First-principles data

r2SCAN run on Ni2Ag2Cu3Al3 (space group Cm), at 3 GPa finished: maximum first-shell bond length around copper = 2.923 Å, change in cell volume = -2.197 %